Calculated properties

We ran LDA on rhombohedral As5 Ga3 In4 Sb2 (R3m) (remark: doubtful: it includes the strain energy of another functional's geometry) and found that its E_form is -0.19 eV atom⁻¹.
We ran rev-vdW-DF2 on cubic Cu3 Sn1 (Pm-3m) and found that its E_form is 0.04 eV atom⁻¹. In experiments on Cu3 Sn1 (ε), the formation enthalpy is -31 kJ/mol (298 K).
When TiMo2SiC2 (P63/mmc) is calculated with r²SCAN+SOC, the E_form is -0.49 eV atom⁻¹.
We ran r²SCAN on CaGa2O4 (P21) and found that its E_form is -2.45 eV atom⁻¹.
When Al7P2As3Sb2 (R3m) is calculated with PET-OMAD-S+D3(BJ) (machine-learned potential), the E_form is -0.27 eV atom⁻¹.
We ran PBEsol on orthorhombic Hf1 Si1 W1 (Fmmm) and found that its E_form is -0.48 eV atom⁻¹.
When rhombohedral Cs1 H2 Pt1 Rb1 (R3m) is calculated with HSE06, the E_form is -0.38 eV atom⁻¹.
We ran PET-MAD-S 1.6 (machine-learned potential) on Na2SrBiF (P4/mmm) and found that its E_form is -1.77 eV atom⁻¹.
When Zr2In2N (R-3m) is calculated with r²SCAN+SOC, the E_form is -0.97 eV atom⁻¹.
When rhombohedral Cd5 Se4 Te1 (R3m) is calculated with r²SCAN+D3(BJ) (remark: doubtful: it includes the strain energy of another functional's geometry), the E_form is -0.67 eV atom⁻¹.
When monoclinic Ag3 Sb1 Te4 (C2/m) is calculated with PBEsol, the E_form is -0.04 eV atom⁻¹.
We ran LDA on monoclinic Cl4 In2 Rb1 Tl1 (P2/m) (remark: doubtful: it includes the strain energy of another functional's geometry) and found that its E_form is -1.17 eV atom⁻¹.
When hexagonal Al1 Ru1 Y1 (P-6m2) is calculated with vdW-DF2, the E_form is -0.57 eV atom⁻¹.
We ran r²SCAN on tetragonal Ag2 Au1 Sr1 Y2 (I4mm) and found that its E_form is -0.50 eV atom⁻¹.
When hexagonal B1 Cs3 S3 (P6_3/m) is calculated with MACE-MPA-0 (machine-learned potential), the E_form is -1.05 eV atom⁻¹.
We ran r²SCAN+SOC on tetragonal Mo1 Ru1 Ta1 V1 (P4mm) and found that its E_form is -0.32 eV atom⁻¹.